Computed values

Crystal & Case & Theory & Remark & Result \\
\hline
gaseous RuF3 & name: ruthenium trifluoride & CCSD(T)//ωB97X-D3(BJ) & not checked against measurements; a ground state's spin is unsure & first adiabatic ionization energy 10.69 eV \\
gaseous TiO(OH)2 & name: dihydroxooxotitanium & ωB97M-V//ωB97X-D3(BJ) & not checked against measurements & first adiabatic ionization energy 10.16 eV; VEA 0.91 eV; adiabatic electron affinity 1.23 eV; negative-ion vertical detachment energy 1.53 eV \\
gaseous AlMe2(NH2) & name: amidodimethylaluminium & B2GP-PLYP-D3(BJ)//ωB97X-D3(BJ) & not checked against measurements & first adiabatic ionization energy 8.95 eV \\
gaseous RhI4 & name: rhodium tetraiodide & PBE0-D3(BJ)//ωB97X-D3(BJ) & not checked against measurements; a ground state's spin is unsure & adiabatic ionization energy (rearranged cation) 8.52 eV; adiabatic electron affinity 3.87 eV \\
gaseous GaMe2(NHMe) & name: dimethyl(methylamido)gallium & ωB97M-V//ωB97X-D3(BJ) & not checked against measurements & first adiabatic ionization energy 7.87 eV \\
gaseous (CF3)2C=CH2 & name: hexafluoroisobutene & r2SCAN-D4//ωB97X-D3(BJ) & - & first adiabatic ionization energy 11.07 eV \\
gaseous SiH2(SiMe3) & name: dihydrido(trimethylsilyl)silicon & ωB97M-V//ωB97X-D3(BJ) & - & first adiabatic ionization energy 6.93 eV \\
gaseous SiMe(NEtMe) & name: (ethylmethylamido)(methyl)silicon & ωB97M-V//ωB97X-D3(BJ) & not checked against measurements & first adiabatic ionization energy 7.49 eV \\